HSE06 hybrid DFT run on In7Sr2Ge (P-4m2), neutral Sr_i center, 30 atoms per supercell, pure elements as reference (remark: doubtful: it includes the strain energy of another functional's geometry) finished: formation energy = 2.85 eV
MACE-MPA-0 (machine-learned potential) run on ordered Fe3Ga0.5Al0.5 (P4/mmm) finished: formation energy = -0.13 eV per atom